formula & functional & shortest interfacial O–Rh bond, adsorbate O to surface Rh [Å] & shortest interfacial C–Rh bond, adsorbate C to surface Rh [Å] & d(O–C) in the adsorbate [Å] & r$_{max}$(C–C), adsorbate-internal bonds [Å] \\
\hline
cyclic CH(O)CH$_{2}$CH$_{2}$CHCHCH adsorbed on the Rh(111) surface & rev-vdW-DF2 & 2.09 & 2.10 & 1.44 & 1.53 \\